formula & case & functional & remark & oxygen 1s core-level binding energy minus its mean value in the film without defects [eV] \\
\hline
non-crystalline InGaZnO$_4$ & O atom (of a hydroxyl; neighbours Zn at 1.98 Å (which has 4 O), In at 2.20 Å (6 O), In at 2.46 Å (6 O); H at 0.980 Å; 0.98 Å from the defect) at interstitial H (charge +1; as a hydroxyl; nearest metals Zn at 2.4 Å, In at 2.7 Å, In at 2.9 Å, Zn at 2.9 Å and In at 2.9 Å) & r²SCAN ΔSCF & a learned potential made the glass; includes a lasting rearrangement of the glass; without the cell's charged background, about 0.2 eV higher per unit of positive charge & 1.44 \\